a-SiO₂ (4.1 OH/nm²), Cl atom (in AlCl2; bonded to Al) of the adsorbed product of the step O-H* + AlCl3 → O-AlCl2* + HCl, surface concentration Γ = 0.69 nm⁻² by r²SCAN ΔSCF on r²SCAN+rVV10 geometries (remark: not checked against measurements; one small patch, and a learned potential made the glass; the surface is metastable, as it has a lower form; the product may have lower forms) → Cl 2p3/2 binding energy shift relative to Cl bonded to Al in gas-phase AlCl₃ -1.72 eV, initial-state contribution to the Cl 2p3/2 core-level shift relative to Cl bonded to Al in gas-phase AlCl₃ -1.15 eV, final-state term of ΔBE(Cl 2p3/2) vs. gas-phase AlCl₃ (reference Cl bonded to Al) -0.57 eV